Computed values

RPBE//r²SCAN+rVV10 run on Ru(0001) with 1.0×10¹⁴ F/cm² on its terrace, etch step *RuO2F + *F → RuO2F2(g) (the Ru is an adatom, and takes F from the terrace), 1.01 nm² surface cell (remark: not checked against measurements; a higher saddle may lie on the way; a structure isn't fully relaxed; its electronic state is in doubt) finished: reverse barrier (from the adsorbed products) = 0.07 eV
DFT-r2SCAN run on an O vacancy near the interface of amorphous HfO2 on amorphous InGaZn4O7, 0.8 Å into the amorphous HfO2 from interface 2, total charge +2, reaction: H in the O vacancy + H on a nearby anion → the vacancy + H2 (remark: one path at one site in one model; the products have a lower arrangement; not checked against measurements) finished: reverse barrier = 0.11 eV